Computed values

According to AM05, AlIn₃Ga₂N₆ in Pmm2 (at a pressure of 4 GPa) (remark: doubtful: the gap is so narrow that the bands may be inverted) has a hole mass (harmonic mean over directions) of 0.556 m_e.